Simulation summary

Within HSE, Cs2GeCl3Br (space group No. 42) is found to have a computed band gap of 2.38 eV.